According to PBEsol on HSE06 geometries, an Al–Zr defect pair (Al(Si)–Zr(Si)) in α-quartz silicon dioxide (charge 0, spin 1/2, about C1 symmetry, nucleus: Si with 4 O at 1.60 to 1.62 Å, 3.46 Å from the atom with the most spin) (remark: HSE06, which gave the structure, may spread the hole too far; the isotropic part lacks core polarization) has a ²⁹Si a_iso of 13.3 MHz and an anisotropic part b of the silicon-29 hyperfine interaction (where A∥ = a + 2b) of -0.74 MHz.
At the r2SCAN on HSE06 geometries level, a F–vacancy defect pair (F(O)–v(Si)) in zircon-type ZrSiO4 (charge 0, spin 1/2, about Cs symmetry, nucleus: Si with 4 O at 1.62 to 1.64 Å, 4.33 Å from the atom with the most spin, mean of 2 alike) (remark: the isotropic part lacks core polarization) shows a ²⁹Si a_iso of 0.71 MHz and an anisotropic part b of the silicon-29 hyperfine interaction (where A∥ = a + 2b) of -0.12 MHz.
At the PBEsol on HSE06 geometries level, interstitial Mo in 4H-SiC (P63mc) (4H polytype, charge +1, spin 1/2, about C3v symmetry, nucleus: Si with 4 C at 1.78 to 2.06 Å and 1 Mo at 2.19 Å, 2.19 Å from the atom with the most spin, mean of 3 alike) (remark: the isotropic part lacks core polarization) shows a ²⁹Si a_iso of 8.60 MHz and an anisotropic part b of the silicon-29 hyperfine interaction (where A∥ = a + 2b) of -1.66 MHz.
According to DD-PBE0 on HSE06 geometries, a C–C defect pair (C(N)–C(N)) in sinoite (disilicon dinitride oxide) (charge 0, spin 1, about C1 symmetry, nucleus: Si with 1 O at 1.63 Å, 2 N at 1.72 to 1.73 Å and 1 C at 1.80 Å, 3.55 Å from the atom with the most spin) (remark: the isotropic part lacks core polarization) has a ²⁹Si a_iso of 19.9 MHz and an anisotropic part b of the silicon-29 hyperfine interaction (where A∥ = a + 2b) of -0.73 MHz.
According to DD-PBE0 on HSE06 geometries, a Hf–Hf defect pair (Hf(Si)–Hf(Si)) in beta-silicon nitride (P6_3/m, No. 176) (charge -1, spin 1/2, about C1 symmetry, nucleus: Si with 4 N at 1.67 to 1.76 Å, 2.99 Å from the atom with the most spin) (remark: the isotropic part lacks core polarization) has a ²⁹Si a_iso of -11.2 MHz and an anisotropic part b of the silicon-29 hyperfine interaction (where A∥ = a + 2b) of -0.40 MHz.
According to DFT-HSE06, a Zn–Ni defect pair (Zn(Si)–Ni(i)) in diamond cubic silicon (charge -1, spin 1/2, about Cs symmetry, nucleus: Si with 1 Ni at 2.30 Å and 4 Si at 2.35 to 2.45 Å, 2.3 Å from the atom with the most spin) (remark: the isotropic part lacks core polarization) has a ²⁹Si a_iso of -11.3 MHz and an anisotropic part b of the silicon-29 hyperfine interaction (where A∥ = a + 2b) of -9.38 MHz.
According to DFT-HSE06, a Si–Ti defect pair (Si(Hf)–Ti(Hf)) in zircon-type hafnium orthosilicate (charge +1, spin 1/2, about C1 symmetry, nucleus: Si with 4 O at 1.56 to 1.68 Å, 1.68 Å from the atom with the most spin) (remark: the isotropic part lacks core polarization) has a ²⁹Si a_iso of 27.1 MHz and an anisotropic part b of the silicon-29 hyperfine interaction (where A∥ = a + 2b) of -0.80 MHz.
At the r2SCAN on HSE06 geometries level, a Si–Si defect pair (Si(Hf)–Si(Hf)) in monoclinic hafnia (P2_1/c, No. 14) (charge +1, spin 1/2, about C1 symmetry, nucleus: Si with 5 O at 1.70 to 1.89 Å, part of the defect, 1.75 Å from the atom with the most spin) (remark: the isotropic part lacks core polarization) shows a ²⁹Si a_iso of 18.8 MHz and an anisotropic part b of the silicon-29 hyperfine interaction (where A∥ = a + 2b) of -0.59 MHz.
At the DD-PBE0 on HSE06 geometries level, a B–F defect pair (B(Ge)–F(i)) in zincblende Si0.5Ge0.5 (an ordered alloy, charge -1, spin 1/2, about Cs symmetry, nucleus: Si with 4 Ge at 2.39 to 2.40 Å, 5.51 Å from the atom with the most spin) (remark: this charge is never the stable one; probably depends on the cell's size; the isotropic part lacks core polarization) shows a ²⁹Si a_iso of -43.8 MHz and an anisotropic part b of the silicon-29 hyperfine interaction (where A∥ = a + 2b) of -3.12 MHz.
At the r2SCAN on HSE06 geometries level, a N–Si defect pair (N(O)–Si(Hf)) in ordered Hf0.5Zr0.5O2 (Pc, No. 7) (polar orthorhombic phase, Hf and Zr in alternate (001) planes, charge +2, spin 1/2, on the O site with 2 Hf and 2 Zr at a mean 2.19 Å, about C1 symmetry, nucleus: Si with 3 O at 1.64 to 1.66 Å and 1 N at 1.81 Å, part of the defect, 1.81 Å from the atom with the most spin) (remark: the isotropic part lacks core polarization) shows a ²⁹Si a_iso of 28.0 MHz and an anisotropic part b of the silicon-29 hyperfine interaction (where A∥ = a + 2b) of 0.72 MHz.